According to scalar-relativistic CCSD(T), the Zr–Pt pair (neutral atoms, isolated) (lowest electronic state found, relative to the separate atoms) (remark: not checked against measurements; lacks spin-orbit coupling, which matters here) has an interatomic potential at 1.8 Å of -0.614 eV and an interatomic potential at 2 Å of -4.133 eV.